{"formula": "Ca2Pb", "sg": "#62", "xc": "r²SCAN", "r2SCAN band gap without spin-orbit coupling [eV]": 0.31, "experiment": "band gap 0.46 eV (PbCl2 type)"}
{"formula": "LiSeH·H2O", "sg": "#12", "xc": "r²SCAN", "r2SCAN band gap without spin-orbit coupling [eV]": 4.01}
{"formula": "Al2F2O4Sn", "sg": "#62", "xc": "r²SCAN", "r2SCAN band gap without spin-orbit coupling [eV]": 3.76}
{"formula": "Fr2S4Si", "sg": "#12", "xc": "r²SCAN", "r2SCAN band gap without spin-orbit coupling [eV]": 2.99}
{"formula": "C12H14CaN8", "sg": "P21/c", "xc": "r²SCAN", "r2SCAN band gap without spin-orbit coupling [eV]": 4.35}
{"formula": "AgBeF5Sr", "sg": "#63", "xc": "r²SCAN", "r2SCAN band gap without spin-orbit coupling [eV]": 2.87}
{"formula": "AgSbSr2", "sg": "#225", "xc": "r²SCAN", "r2SCAN band gap without spin-orbit coupling [eV]": 0.27}
{"formula": "Ba2HfO4", "sg": "#55", "xc": "r²SCAN", "r2SCAN band gap without spin-orbit coupling [eV]": 3.45}
{"formula": "ordered CsMg0.5Cd0.5P", "sg": "#115", "xc": "r²SCAN", "r2SCAN band gap without spin-orbit coupling [eV]": 1.16}
{"formula": "Ba2SiS4", "sg": "Pnma", "xc": "r²SCAN", "r2SCAN band gap without spin-orbit coupling [eV]": 3.54}
{"formula": "BrClHgO2Pb2", "sg": "#8", "xc": "r²SCAN", "r2SCAN band gap without spin-orbit coupling [eV]": 2.63}
{"formula": "Ag2ZnF4", "sg": "Pbam", "xc": "r²SCAN", "r2SCAN band gap without spin-orbit coupling [eV]": 1.27}
{"formula": "BiF4Tl", "sg": "#11", "xc": "r²SCAN", "r2SCAN band gap without spin-orbit coupling [eV]": 4.21}
{"formula": "OSZr", "sg": "#198", "xc": "r²SCAN", "r2SCAN band gap without spin-orbit coupling [eV]": 2.84}
{"formula": "Ba2BeO3", "sg": "#64", "xc": "r²SCAN", "r2SCAN band gap without spin-orbit coupling [eV]": 3.35}
{"formula": "NaLi2Tl3Br6", "sg": "C2/m", "xc": "r²SCAN", "r2SCAN band gap without spin-orbit coupling [eV]": 2.62}
{"formula": "CdMg2O3", "sg": "#164", "xc": "r²SCAN", "r2SCAN band gap without spin-orbit coupling [eV]": 2.73}
{"formula": "rock-salt-derived Mg2N3Nb", "sg": "#12", "xc": "r²SCAN", "r2SCAN band gap without spin-orbit coupling [eV]": 1.19}
{"formula": "Cl6LaLi2Na", "sg": "#146", "xc": "r²SCAN", "r2SCAN band gap without spin-orbit coupling [eV]": 4.98}
{"formula": "CsCrO3(OH)", "sg": "P21/c", "xc": "r²SCAN", "r2SCAN band gap without spin-orbit coupling [eV]": 3.15}
{"formula": "LaAgCdF6", "sg": "P42nm", "xc": "r²SCAN", "r2SCAN band gap without spin-orbit coupling [eV]": 2.72}
{"formula": "Ba4Mg3H14", "sg": "P-62m", "xc": "r²SCAN", "r2SCAN band gap without spin-orbit coupling [eV]": 3.12}
{"formula": "BaBe2F8Zn", "sg": "#12", "xc": "r²SCAN", "r2SCAN band gap without spin-orbit coupling [eV]": 6.74}
{"formula": "Ba2CaSe3", "sg": "Fddd", "xc": "r²SCAN", "r2SCAN band gap without spin-orbit coupling [eV]": 2.29}